## a shorted capacitor of polar (Pca21) Hf0.5Zr0.5O2 (001) between B-ended TiB2(0001) electrodes, 8 cation planes thick, ordered alloy, AlB2-type TiB2 strained to fit the film, abrupt single-domain model, polarization counted from cubic fluorite
PBEsol on r²SCAN+rVV10 geometries results
remark: the same calculation in r2SCAN+rVV10 missed its lab check; includes any change in the interface's bonding
Δφ$_{Bn}$ on switching P from pointing toward the electrode to pointing away from it: -0.96 eV

## N at the Ta-terminated Cu(111)/B1-TaN(111) coincidence interface, solute coverage 1 atom per 0.72 nm², 13:9 coincidence cell, 13.9° rotation, TaN strained -2.3% and -2.3%
GGA-PBEsol results
remark: the same calculation in r2SCAN missed its lab check; an idealized interface, with no sites tried inside the TaN; the partner has distorted; the conductor would break within itself first
effect of solute on work of separation, per solute atom, Rice-Wang (positive = cohesion-enhancing, negative = embrittling), Cu-side fracture surface carrying the solute: 2.06 eV

## amorphous gallium zinc oxide with an atomic Ga:Zn ratio of 1:5, Zn atom (bonded to 4 O; 3.59 Å from the defect) at an O vacancy (charge 0; the missing O was bonded to 4 Zn; nearest metals Zn at 1.5 Å, Zn at 1.7 Å, Zn at 2.4 Å, Zn at 2.9 Å and Zn at 3.0 Å)
r²SCAN results
remark: such values missed their lab check; a learned potential made the glass; includes a lasting rearrangement of the glass
zinc-67 quadrupolar coupling C_Q: -13.3 MHz
EFG tensor asymmetry: 0.52

## amorphous gallium zinc oxide with an atomic Ga:Zn ratio of 2:1, Zn atom (bonded to 4 O at 1.94 to 2.05 Å), sample 5, generated by quenching, no defect introduced
HSE06 on r²SCAN geometries results
remark: such values missed their lab check; a learned potential made the glass
zinc-67 quadrupolar coupling C_Q: -21.7 MHz

## reconstructed amorphous SiO$_{2}$ with free OH after addition of HF at 5.5 per nm², recoil ejection of SiF2 from the surface, surface-normal impulse toward the vacuum on all of SiF$_{2}$, linked to the slab by 2 Si–O bonds, its Si located 2.10 Å below the uppermost atom, 1.45 nm² cell at 0 K
r²SCAN molecular dynamics results
remark: not checked against measurements; a learned potential made the glass
estimated final outward KE of escaped SiF$_{2}$O following a recoil of 19.89 eV: 1.36 eV
estimated final outward KE of escaped SiF$_{2}$O following a recoil of 21.03 eV: 4.08 eV
estimated final outward KE of escaped SiF$_{2}$O following a recoil of 23.51 eV: 7.50 eV

## amorphous In2O3, O atom (neighbours In at 2.16 Å (which has 5 O), In at 2.17 Å (5 O), In at 2.21 Å (5 O), In at 2.22 Å (6 O)), defect-free, quenched sample 6, 1 eV broadening, energy scale calibrated to ZnO's measured peak
r²SCAN with a full core hole results
remark: such values missed their lab check; a learned potential made the glass
O K-edge XANES onset energy at σ = 0.25 Mb: 531.85 eV
E$_{centroid}$ (O K-edge XAS, 528–548 eV): 538.04 eV
O K-edge XAS peak position (1st of 4 peaks): 533.5 eV
E$_{peak}$ (O K-edge XAS, 2nd of 4 peaks): 536.6 eV
hν at O K-edge XAS peak 3 of 4: 539.0 eV
oxygen K-edge absorption peak energy (4th of 4 peaks): 543.9 eV

## amorphous indium gallium oxide with an atomic In:Ga ratio of 1:2, O atom (bonded to 2 In and 2 Ga at 1.87 to 2.51 Å), sample 5, generated by quenching, no defect introduced
HSE06 on r²SCAN geometries results
remark: such values missed their lab check; a learned potential made the glass
¹⁷O QCC (C_Q): 4.66 MHz

## trigonal Pt$_{2}$Al$_{3}$ in P-3m1, No. 164, free-standing (0001) slab, 1.04 nm thick,, 10-atomic-layer slab, both surfaces Al-terminated, unrelaxed spacing of 0.97 Å to the subsurface Pt layer, T = 300 K, transport along [1-100]
r²SCAN results
remark: not checked against measurements
ballistic conductance per unit width G/W: 6.11 G₀/nm
ballistic electrical conductance divided by cross-section area: 0.456 ×10¹⁵ S/m²
conductance per unit cross section relative to bulk in the ballistic limit: 0.945
conductivity ratio σ/σ$_{bulk}$ assuming equal, constant relaxation times: 0.934

## cubic ordered Mg$_{0.75}$Cd$_{0.25}$Te in P-43m, No. 215, platinum on the magnesium site, chemically ordered alloy
HSE results
remark: spin-orbit coupling matters here, and is left out; less sure for a partly filled d or f shell; a charge may not be stable; the host's gap may be too narrow
E(-/2-) - E$_{VBM}$: 2.52 eV
E$_{CBM}$ - E(-/2-): 0.23 eV

## tetragonal MoSi$_{2}$ (molybdenum disilicide) in I4/mmm, No. 139, osmium on the silicon site, rich limits from the elemental reference phases or the onset of spontaneous vacancy formation, neglecting secondary compound phases
PBEsol on r²SCAN geometries results
remark: not checked against measurements; may not be converged with the cell's size
solution energy of Os under Mo-rich conditions, relative to bulk Os: 3.28 eV
solution energy of Os under Si-rich conditions, relative to bulk Os: 4.19 eV

## SiN(C(CH$_{3}$)(NCH$_{3}$))(CH$_{3}$) adsorbed on Co/Si-terminated CoSi$_{2}$(110)
rev-vdW-DF2 results
shortest adsorbate-to-substrate N–Co bond distance: 2.02 Å
shortest adsorbate-to-substrate Si–Co bond distance: 2.42 Å
shortest bond from adsorbate Si to surface Si: 2.58 Å
max. C-N bond length (adsorbate): 1.47 Å
length of the C–C bond in the adsorbed state: 1.50 Å
N–Si bond length in the adsorbate: 1.78 Å

## Ru substituting for Si at the coincidence interface of tetragonal MoSi2(110) with Ti-terminated TiN(111), one solute atom per 0.71 nm², matched at 4:9 surface cells, rotated by 0.1°, TiN strained by 0.9% and 0.6%
GGA-PBEsol results
remark: the same calculation in r2SCAN missed its lab check; an idealized interface, with no sites tried inside the TiN; the conductor would break within itself first
effect of solute on work of separation, per solute atom, Rice-Wang (positive = cohesion-enhancing, negative = embrittling), MoSi$_{2}$-side fracture surface carrying the solute: -0.63 eV

## gaseous ZnMe(CH2Ph), name: (benzyl)(methyl)zinc
binary-encounter-Bethe (BEB) theory on G0W0 levels//ωB97X-D3(BJ) results
remark: not checked against measurements
electron-impact TICS at 10 eV: 0.610 Å²
electron-impact TICS at 12 eV: 1.72 Å²
electron-impact TICS at 15 eV: 4.35 Å²
electron-impact TICS at 20 eV: 9.31 Å²
electron-impact TICS at 30 eV: 16.5 Å²
electron-impact TICS at 50 eV: 22.2 Å²

## amorphous indium zinc oxide with an atomic In:Zn ratio of 5:1, In atom (neighbours O at 2.08, 2.13, 2.18 and 2.24 Å; H at 1.80 Å; nearest metal Zn at 3.10 Å; 1.8 Å from the defect) at two interstitial H from a split H2 (charge 0; as one H on metal and a hydroxyl; the metals nearest to either H are In at 1.8 Å, Zn at 2.3 Å, In at 2.6 Å, In at 2.8 Å and In at 3.2 Å)
r²SCAN results
remark: not checked against measurements; a learned potential made the glass; with the core hole its sign may differ
ΔE$_{B}$(In 1s, initial state) with respect to the pristine-film In average: -0.31 eV
ΔE$_{B}$(In 1s, initial state) with respect to the same site in the defect-free cell: -0.64 eV

## tetragonal IrO$_{2}$ (iridium oxide) in P4$_{2}$/mnm, No. 136, bismuth on the iridium site
optB86b-vdW on r²SCAN geometries results
remark: not checked against measurements
heat of solution of bismuth (references: bulk Bi and bulk Ir): 0.78 eV

## GaN (gallium nitride), defect pair of sulfur on the nitrogen site and manganese on the gallium site, charge +1, spin 2, about Cs symmetry, nucleus: Ga with 4 N at 1.94 to 1.96 Å, 3.29 Å from the atom with the most spin, mean of 2 alike
r²SCAN on HSE06 geometries results
N↑ − N↓ in the atom's Voronoi cell: 0.010 electrons

## RP Sr$_{3}$Ti$_{2}$O$_{7}$, film orientation: (001), biaxial strain: 0%, space group: I4/mmm, axes: ideal Ruddlesden-Popper cell with a ≤ b
LDA results
remark: the same calculation in r2SCAN+rVV10 missed its lab check; r2SCAN+rVV10 missed a lab check of how strain shifts anatase's soft mode
relative contribution of the soft mode to the lattice dielectric constant along a: 0.23
fractional soft-mode contribution to ε$_{ion}$ along b: 0.23

## bare TiN(100), C atom (in C9H24N3Zr; bonded to 3 H and N; one of 3 alike) of the adsorbed product of the step Zr(NEtMe)4 → Zr(NEtMe)3* + NEtMe*, coverage 0.86 per nm²
r²SCAN on r²SCAN+rVV10 geometries results
remark: the product may have lower forms; the hole is probably overscreened in this small cell
Bader charge on core-ionised C, counting the hole's positive charge: -0.77 e
ΔN$_{Bader}$ of the adsorbate (core-hole state minus ground state, overestimates charge transfer): 0.66

## monoclinic hafnium oxide in P2$_{1}$/c, No. 14, defect pair of a vacant oxygen site and tungsten on the hafnium site, charge -1, spin 3/2, on the O site with 3 Hf at a mean 2.08 Å, about C1 symmetry, nucleus: Hf with 7 O at 2.05 to 2.25 Å, 3.31 Å from the atom with the most spin
HSE results
N↑ − N↓ in the atom's Voronoi cell: 0.015 electrons
net s-electron spin within the atom's projector augmented-wave sphere: 0.001 electrons
N$_{d}$↑ − N$_{d}$↓ in the atom's PAW sphere: 0.011 electrons

## a Si vacancy with added 3 H near the interface of nitrided SiO2 on 4H-SiC(11-20), 2.2 Å into the 4H-SiC from interface 1
HISS results
remark: one site in one model; the defect moves or rebonds away from this site; includes a wider rearrangement of the stack; not checked against measurements
passivation energy (negative if exothermic) relative to molecular H$_{2}$, for E$_{F}$ at the 4H-SiC mid-gap: -5.46 eV

## SiH$_{4}$* + F* → SiH$_{3}$* + HF* over Rh(111) at an F precoverage of 11.9 per nm², slab area 1.01 × 10⁻¹⁴ cm² per cell
harmonic transition-state theory on optB88-vdW//rev-vdW-DF2 results
remark: the same calculation in rev-vdW-DF2 missed its lab check on clean surfaces' barriers; an adsorbed state may be short-lived; a lower path, on which other bonds change too, may exist
log10 k$_{b}$ (s⁻¹ per site, unit coverages) at 300 °C: -9.3

## Hf$_{0.5}$Zr$_{0.5}$O$_{2}$ (polar orthorhombic Pca2₁) doped with Sr on 3.12% of the cation sublattice and charge-balanced by vacancies on 1.56% of O sites, polar-phase (001) in-plane lattice, ε$_{∥}$ = -3%, this phase in its lowest-energy epitaxial orientation, single quasirandom Zr$_{16}$Hf$_{15}$SrO$_{63}$ supercell
LDA results
remark: not checked against measurements
shortest lattice parameter of the pseudocubic cell: 4.853 Å
second-longest pseudocubic lattice parameter: 5.051 Å
length of the longest pseudocubic cell edge: 5.269 Å

## amorphous In-Ga-Zn-O (In:Ga:Zn = 1:3:6), O atom (bonded to 1 Ga and 3 Zn at 1.94 to 2.22 Å), sample 5, generated by quenching, no defect introduced
r²SCAN results
remark: such values missed their lab check; a learned potential made the glass
¹⁷O QCC (C_Q): 3.21 MHz
EFG tensor asymmetry: 0.63

## co-substituted orthorhombic HfO$_{2}$ (space group Pbcn, No. 60) with cation-site occupancies of 3.12% Al and 3.12% Y and 1.56% of the O sublattice unoccupied to balance the charge, unstressed, disorder represented by a single Hf$_{30}$AlYO$_{63}$ quasirandom cell
r²SCAN+rVV10 results
effective coordination number of O: 2.9
mean O bond length: 2.075 Å

## amorphous indium gallium oxide with an atomic In:Ga ratio of 1:5, O atom (bonded to 3 In and 1 Ga; 3.71 Å from the defect) at an O vacancy with one H 2.8 Å away (charge -1; as H on metal; the missing O was bonded to 3 Ga; the metals nearest to the vacant site are Ga at 1.5 Å, Ga at 1.7 Å, Ga at 2.2 Å, Ga at 3.2 Å and Ga at 3.3 Å)
r²SCAN results
remark: not checked against measurements; a learned potential made the glass; metals trap two of the electrons, and in HSE06 such forms are almost never as stable as charge +1; without the cell's charged background, about 0.2 eV higher per unit of positive charge; with the core hole its sign may differ
ΔE$_{B}$(O 1s, initial state) with respect to the pristine-film O average: 0.18 eV
ΔE$_{B}$(O 1s, initial state) with respect to the same site in the defect-free cell: -0.03 eV

## Si–Ge bond cleavage in SiH$_{2}$(GeH$_{3}$)-GeH$_{3}$ (a cluster model of SiGe) by OH⁻ in aqueous solution, no additional explicit waters, 1 M etchant, associative pathway
PBE0-D3(BJ)/SMD//B3LYP-D4 results
remark: this method missed its lab check; with so few waters the barrier may be far off; ωB97M-V's barriers for Ge and SiGe are far above those from measured etch rates
ΔG‡ at 25 °C (maximum rise in G from the reactants or any prior minimum): 31.4 kJ mol⁻¹
log10(k$_{Eyring}$/s⁻¹) per bond at 25 °C with 1 mol/L etchant: 7.3

## N(CH$_{3}$)$_{4}$⁺-assisted Si–N cleavage by aqueous OH⁻ in the Si(CH$_{3}$)(OH)$_{2}$-NHSiH$_{3}$ model of SiCN, 3 additional explicit water molecules, 1 M preassociated etchant, associative pathway
ωB97M-V/SMD//B3LYP-D4 results
remark: this method missed its lab check; the change with temperature is unreliable; ωB97M-V's Si-N barriers are far below those from measured etch rates
ΔG‡ at 80 °C (maximum rise in G from the reactants or any prior minimum): 74.2 kJ mol⁻¹
common logarithm of the transition-state theory (TST) rate per bond per second with 1 molar pre-associated etchant at 80 °C: 1.9

## amorphous indium gallium oxide with an atomic In:Ga ratio of 2:1, O atom (bonded to 3 In; 3.24 Å from the defect) at an O vacancy (charge +2; the missing O was bonded to 4 In; nearest metals In at 1.8 Å, In at 2.3 Å, In at 2.5 Å, In at 2.8 Å and Ga at 3.5 Å)
r²SCAN results
remark: such values missed their lab check; a learned potential made the glass; includes a lasting rearrangement of the glass
¹⁷O QCC (C_Q): 5.51 MHz
EFG tensor asymmetry: 0.26

## an antiparallel bilayer of MgBr2 in AbC AcB stacking, sites lettered from the bottom, anions in capitals
r²SCAN+rVV10 results
remark: not checked against measurements; the conduction edge is a shallow state that may depend on the vacuum's width
Γ-valley conduction band edge E$_{c}$ relative to the vacuum level on the upper side: -2.201 eV
projected weight of the lowest-energy conduction band state on layer 1 from the bottom: 51 %
projected weight of the lowest-energy conduction band state on layer 2 from the bottom: 49 %

## reaction Ni(dmap)2* → Ni(CH3N(CH3)CH2C(CH3)O)(dmap)* + H* on Al/Ni-terminated NiAl(110) precovered with 7.3 CH3 per nm², 1.64 nm² cell, dmap: 1-dimethylamino-2-propoxide
harmonic transition-state theory on r²SCAN+rVV10//rev-vdW-DF2 results
remark: the same calculation in rev-vdW-DF2 missed its lab check on clean surfaces' barriers; may be too fast, as any rise to the separated fragments isn't counted
log₁₀ of the forward rate constant k$_{f}$ (s⁻¹) at 200 °C: 1.8
log₁₀ of the forward rate constant k$_{f}$ (s⁻¹) at 300 °C: 3.8
log₁₀ of the forward rate constant k$_{f}$ (s⁻¹) at 400 °C: 5.2
log10(reaction probability per collision from the gas) at 300 °C, site blocking by the layer ignored: -7.4

## near-interface V_C at Al$_{2}$O$_{3}$/4H-SiC(0001), 4H-SiC(0001)/Al$_{2}$O$_{3}$, Si face, interface 1, 1.4 Å inside the SiC, site coordination 4 Si
TASK results
remark: one site in one model; a metastable level in HSE06; the defect moves or rebonds away from this site; the same calculation in HSE06 missed its lab check
defect level (+2/+1) above E$_{V}$ of 4H-SiC: 1.75 eV
defect level (+1/0) above E$_{V}$ of 4H-SiC: 1.26 eV

## β-gallium oxide in C2/m, No. 12, defect pair of a vacant oxygen site and calcium on the gallium site, O site: 3-fold Ga coordination, mean distance 1.91 Å, Ga site: 6-fold O coordination, mean distance 2.00 Å, net moment 0 μB (q = +1) and 1 μB (q = 0)
HSE06 + one-dimensional multiphonon theory results
remark: one charge is never the lowest (negative U); one vibration describes it poorly; the host also self-traps holes; other routes probably dominate; such values missed their lab check badly, and real capture can be far faster
σ$_{p}$ (direct multiphonon, 300 K, q = 0): 1.6e-22 cm²
σ$_{p}$ (direct multiphonon, 150 K, q = 0): 1.4e-23 cm²
σ$_{p}$ (direct multiphonon, 450 K, q = 0): 1.5e-21 cm²
hole capture coefficient C$_{p}$ at 300 K by direct multiphonon capture, initial charge state 0: 9.8e-16 cm³/s
thermal activation energy of σ$_{p}$ near 300 K, hole capture by the defect in charge state 0: 0.13 eV